Simulation summary

Compound, Symmetry, System, Theory, Result
trigonal TiCr3Ge2C2, "P3m1, no. 156", -, r2SCAN, permittivity at 633 nm (ε1) 4.0; permittivity at 633 nm (ε2) 22
rhombohedral Na2Ca3Br6Cl2, "R-3m, no. 166", -, r²SCAN+rVV10 shifted to the HSE06 gap, onset of direct absorption at 1 per μm 6.04 eV; calculated onset above band gap 0.14 eV; onset of direct absorption at 10 per μm 6.50 eV; direct absorption at 589 nm 0.00 per μm; efficiency of an ideal solar cell 0.5 μm thick by direct absorption 0.0 %
trigonal YSc3Ni8, "P3m1, no. 156", -, r2SCAN, permittivity at 633 nm (ε1) -4.7; permittivity at 633 nm (ε2) 25
rhombohedral BaSr2As, "R3m, no. 160", -, r²SCAN+rVV10, energy of formation -0.79 eV/atom
Zr3TiZn4, P4/mmm, -, r2SCAN, states at the Fermi level per eV per atom of its element (Zr 4d) 0.29; states at the Fermi level per eV per atom of its element (Ti 3d) 0.34; states at the Fermi level per eV per atom of its element (Zn 3d) 0.004
monoclinic La3Pd2Cu4, "C2/m, no. 12", -, r2SCAN, "electrons per atom (filled shells, Cu 3d) 9.7; band centre from the Fermi level (filled shells, Cu 3d) -3.07 eV"
Ag5TeSe2, I4/mmm, -, r²SCAN+rVV10, resistivity times mean free path along worst axis 24.6 ×10⁻¹⁶ Ω m²
AgAs2, P21/c, -, r2SCAN, nearest neighbours (As–As) 2.44 Å; nearest neighbours (Ag–As) 2.58 Å
Na3In3CrBr8, C2/m, -, HSE06, calculated band gap 2.66 eV
Sc3ZnN, Pm-3m, -, r2SCAN, elastic constant (C11) 236 GPa; elastic constant (C12) 52.4 GPa; elastic constant (C44) 92.1 GPa
monoclinic Ca3Rh2Si4, "C2/m, no. 12", -, r2SCAN, energy of formation -0.76 eV/atom
hexagonal Zr7Ir3, "P6_3mc, no. 186", 193Ir Mössbauer spectrum, r2SCAN, isomer shift against Ir metal (Ir) 2.94 mm/s
tetragonal CaAgIn5, "P4/mmm, no. 123", -, r2SCAN, elastic constant (C11) 79.8 GPa; elastic constant (C12) 24.8 GPa; elastic constant (C13) 39.4 GPa; elastic constant (C33) 68.4 GPa; elastic constant (C44) 12.7 GPa; elastic constant (C66) 16.1 GPa
Pd6AuZn3, P21/m, -, r2SCAN, mean Bader charge (Pd) -0.23 e; mean Bader charge (Au) -0.16 e; mean Bader charge (Zn) 0.52 e
orthorhombic Cs2NiTe2, "Immm, no. 71", -, r²SCAN+rVV10 shifted to the HSE06 gap, refractive index at 589 nm (along a) 3.13; refractive index at 589 nm (along b) 2.55; refractive index at 589 nm (along c) 2.21
tetragonal Ag2AlBO4, "I-4, no. 82", -, r²SCAN shifted to the HSE06 gap, refractive index at long wavelengths 1.96; electronic permittivity 3.82; refractive index at 589 nm 2.00; birefringence at long wavelengths 0.009; birefringence at 589 nm 0.013; onset of direct absorption at 1 per μm 3.06 eV
monoclinic Rb2K2RuO4, "C2/m, no. 12", -, r2SCAN, shear modulus 12.1 GPa; Young's modulus 32.5 GPa; Poisson ratio 0.34; density 3.81 g/cm³; hydrostatic bulk modulus 31.5 GPa; universal anisotropy index 8.1
CaVP2O7, P21/c, -, r²SCAN+U, nearest neighbours (P–O) 1.51 Å; nearest neighbours (V–O) 2.12 Å; nearest neighbours (Ca–O) 2.29 Å
rhombohedral WMnFe, "R-3m, no. 166", -, r2SCAN, net moment 0.19 μB/atom
Li3Pm2DySe6, C2/m, -, r²SCAN shifted to the HSE06 gap, refractive index at long wavelengths 2.49; electronic permittivity 6.19; refractive index at 589 nm 2.68; birefringence at long wavelengths 0.111; birefringence at 589 nm 0.150; onset of direct absorption at 1 per μm 3.27 eV
orthorhombic RbTlPdCl4, "Pmmm, no. 47", -, r²SCAN+rVV10, energy of formation -1.34 eV/atom
tetragonal Cr2PaTiO8, "I-4m2, no. 119", -, r²SCAN+U, net spin moment (with spin-orbit coupling) 5.00 μB per formula unit
Ba6MgIn3, P21/m, -, r2SCAN, volume 42.2 Å³/atom
tetragonal Ra2YCr3O8, "P4/mmm, no. 123", -, r²SCAN+U, states at the Fermi level per eV per atom of its element (Ra 6d) 0.032; states at the Fermi level per eV per atom of its element (Y 4d) 0.051; states at the Fermi level per eV per atom of its element (Cr 3d) 0.28; states at the Fermi level per eV per atom of its element (O 2p) 0.084
orthorhombic Na2Y(CO3)F3, "Pbca, no. 61", -, HSE06, calculated band gap 7.37 eV
triclinic Bi4(BO3)4(O2), "P-1, no. 2", -, r2SCAN, net spin moment (with spin-orbit coupling) 1.00 μB per formula unit
Zr2CoIrBi2, Pm, -, r2SCAN, volume 21.1 Å³/atom
hexagonal Ba3CaGa3, "P6_3/mmc, no. 194", -, r2SCAN, mean interband ε2 from 800 to 2500 nm 20
orthorhombic C18H10FeN6Pd, "Pnnm, no. 58", -, r²SCAN+SOC, valence spin splitting 0.00 meV; valence spin splitting coefficient α 0.00 eV Å; conduction spin splitting 0.00 meV; conduction spin splitting coefficient α 0.00 eV Å
monoclinic BiMnFeCmO6, "P2_1, no. 4", -, r²SCAN+U, mean Bader charge (Bi) 1.97 e; mean Bader charge (Mn) 1.96 e; mean Bader charge (Fe) 1.50 e; mean Bader charge (Cm) 2.13 e; mean Bader charge (O) -1.26 e
triclinic C10H10BrClN2OS, "P-1, no. 2", -, r²SCAN+rVV10, bulk over shear modulus 2.87; longitudinal sound speed 3.26 km/s; transverse sound speed 1.59 km/s; mean sound speed 1.78 km/s; Debye temperature 238 K; minimum lattice thermal conductivity 0.72 W/(m K)
rhombohedral Cs3Y3HfS8, "R-3m, no. 166", -, r²SCAN+rVV10, hole mass (in the ab plane) 0.63 m_e; hole mass (along c) 14 m_e